crystal	case	theory	remark	result
a-InGaZnO4 obtained at a quenching rate of 270 K ps⁻¹	13 O atoms (those within 4 Å of the defect) at interstitial H (charge -1; as H on metal; nearest metals Zn at 1.7 Å, In at 1.9 Å, Zn at 2.6 Å, Ga at 2.8 Å and Ga at 3.0 Å)	r²SCAN	not checked against measurements; a learned potential made the glass; usually not the lowest form at this charge; without the cell's charged background, about 0.2 eV higher per unit of positive charge	average initial-state O 1s BE shift vs. the same atoms in the defect-free cell -0.23 eV
amorphous multicomponent oxide with In, Ga and Zn cations in a mole ratio of 2:1:1	14 O atoms (those within 4 Å of the defect) at an O vacancy holding one H (charge +1; as H on metal; the missing O was bonded to 3 In and 1 Zn; nearest metals In at 1.9 Å, In at 2.2 Å, In at 2.3 Å, Ga at 3.5 Å and Zn at 3.5 Å)	r²SCAN	not checked against measurements; a learned potential made the glass; includes a lasting rearrangement of the glass; without the cell's charged background, about 0.2 eV higher per unit of positive charge	average initial-state O 1s BE shift vs. the same atoms in the defect-free cell 0.10 eV
amorphous multicomponent oxide with In, Ga and Zn cations in a mole ratio of 1:1:2	8 non-hydroxyl O atoms (those within 4 Å of the defect) at interstitial H (charge +1; as a hydroxyl; nearest metals In at 2.5 Å, Zn at 2.5 Å, Zn at 2.5 Å, Ga at 2.9 Å and In at 3.2 Å)	r²SCAN	not checked against measurements; a learned potential made the glass; without the cell's charged background, about 0.2 eV higher per unit of positive charge	average initial-state O 1s BE shift vs. the same atoms in the defect-free cell 0.03 eV
amorphous multicomponent oxide with In, Ga and Zn cations in a mole ratio of 3:1:1	13 O atoms (those within 4 Å of the defect) at an O vacancy (charge +2; the missing O was bonded to 3 In; nearest metals In at 2.6 Å, In at 2.6 Å, In at 2.7 Å, In at 3.1 Å and In at 3.5 Å)	r²SCAN	not checked against measurements; a learned potential made the glass; without the cell's charged background, about 0.2 eV higher per unit of positive charge	average initial-state O 1s BE shift vs. the same atoms in the defect-free cell 0.24 eV
amorphous multicomponent oxide with In, Ga and Zn cations in a mole ratio of 2:1:2	11 O atoms (those within 4 Å of the defect) at an O vacancy (charge 0; the missing O was bonded to 3 In; nearest metals In at 1.8 Å, In at 1.9 Å, In at 2.5 Å, In at 3.2 Å and Zn at 3.5 Å)	r²SCAN	not checked against measurements; a learned potential made the glass	average initial-state O 1s BE shift vs. the same atoms in the defect-free cell 0.02 eV
amorphous multicomponent oxide with In, Ga and Zn cations in a mole ratio of 1:3:2	9 O atoms (those within 4 Å of the defect) at interstitial H (charge -1; as H on metal; nearest metals Ga at 1.5 Å, Zn at 2.5 Å, In at 2.5 Å, Ga at 3.0 Å and Zn at 3.4 Å)	r²SCAN	not checked against measurements; a learned potential made the glass; usually not the lowest form at this charge; without the cell's charged background, about 0.2 eV higher per unit of positive charge	average initial-state O 1s BE shift vs. the same atoms in the defect-free cell -0.26 eV
amorphous oxide of In and Ga in the atomic ratio 3:1	108 O atoms, pristine structure from quench run 2	r²SCAN	not checked against measurements; a learned potential made the glass	initial-state ΔBE(O 1s), avg. of the 20 atoms bonded to 2 In + 1 Ga vs. avg. of all O -0.20 eV; initial-state ΔBE(O 1s), avg. of the 3 atoms bonded to 2 In + 2 Ga vs. avg. of all O 0.28 eV; site-averaged O 1s binding energy shift ΔE_B neglecting final-state effects for the 22 atoms with a first coordination shell of 3 In, relative to the overall O average -0.23 eV; initial-state ΔBE(O 1s), avg. of the 26 atoms bonded to 3 In + 1 Ga vs. avg. of all O 0.24 eV; site-averaged O 1s binding energy shift ΔE_B neglecting final-state effects for the 25 atoms with a first coordination shell of 4 In, relative to the overall O average 0.02 eV; initial-state ΔBE(O 1s), avg. of the 10 atoms bonded to 1 In + 2 Ga vs. avg. of all O 0.08 eV